First-principles data

When CaFeVSb2(PO4)6 [R3] is calculated with r2SCAN+U, the mean atomic volume is 13 Å3/atom.